DFT results

amorphous 4:2:3 indium-gallium-zinc oxide, O atom (bonded to 2 In, 1 Ga and 1 Zn; 2.92 Å from the defect) at an O vacancy holding one H (charge +1; as H on metal; the missing O was bonded to 1 In, 1 Ga and 1 Zn; nearest metals Ga at 1.9 Å, Zn at 2.3 Å, In at 2.6 Å, Zn at 3.0 Å and In at 3.5 Å) / HSE06 on r2SCAN geometries (remark: such values missed their lab check; a learned potential made the glass; the sign means little, as η is near 1) / quadrupole coupling C_Q of ¹⁷O: 1.90 MHz
low-density a-InGaZnO4 (ρ = 5.53 g/cm³), O atom (bonded to 2 In and 1 Zn; 3.15 Å from the defect) at an O vacancy (charge +2; the missing O was bonded to 3 In and 1 Ga; nearest metals In at 1.7 Å, Ga at 2.5 Å, In at 2.5 Å, In at 2.6 Å and Zn at 3.0 Å) / r²SCAN (remark: such values missed their lab check; a learned potential made the glass; includes a lasting rearrangement of the glass) / quadrupole coupling C_Q of ¹⁷O: 3.69 MHz / field-gradient asymmetry η: 0.37